| Formula | Space group | Case | Theory | Remark | Result |
|---|---|---|---|---|---|
| NaNdTiO4 | P4/nmm | O vacancy, site 2c at 0.25 0.25 0.91 | DD-RSH-CAM | The perfect crystal gains by a distortion that a defect or a carrier set off in another calculation, so it is probably unstable at 0 K, and these numbers are for the undistorted form; 4f levels left out | (+2/+1) level relative to the valence band maximum 4.38 eV; (+2/+1) level's depth below the conduction band minimum 1.62 eV; (+1/0) level relative to the valence band maximum 4.97 eV; (+1/0) level's depth below the conduction band minimum 1.03 eV |
| Ba2LaTaO6 | P21/c | (010) surface, ending in O over O and Ba2LaTaO2 | r2SCAN meta-GGA | - | γ_surf 1.00 J m-2 |
| MgBeSi2P4 | I-4 | Be-on-Mg antisite defect, at the allowed chemical potentials that minimize its formation energy | r2SCAN with HSE06 band edges | - | formation energy (charge +2, Fermi level at VBM) 0.67 eV; formation energy (charge 0, Fermi level at VBM) -0.09 eV |
| iron niobium sulfide (FeNb4S8) | P63/mmc | (10-10) slab, top layer a half layer of Nb, then 2 S, 2 S, FeNb2, 2 S, 2 S, 2 Nb and 2 S | r2SCAN meta-GGA | - | electron work function 4.20 eV |
| monoclinic lutetium nickelate | - | one lutetium and one nickel atom with their lattice sites swapped, charge: 0 | r2SCAN+U | - | formation energy of a close antisite pair 2.30 eV |
| gallium aluminum antimonide (Ga3AlSb4) | P-43m | Cr at the Ga position, at the allowed chemical potentials that minimize its formation energy | r2SCAN+rVV10 with HSE06 band edges | - | formation energy (charge +1, Fermi level at VBM) 1.87 eV; formation energy (charge 0, Fermi level at VBM) 1.71 eV; formation energy (charge -1, Fermi level at VBM) 2.04 eV; formation energy (charge -2, Fermi level at VBM) 2.90 eV |
| Ho-Cu-In compound HoCuIn | P-62m | (10-10) slab, top layer a half layer of HoCuIn, then In | r2SCAN meta-GGA | - | electron work function 3.97 eV |
| magnesium iron fluoride (MgFeF4) | Cmmm | (010) slab, top layer F, then MgFeF2 | r2SCAN+U | - | computed band gap at the surface 2.62 eV |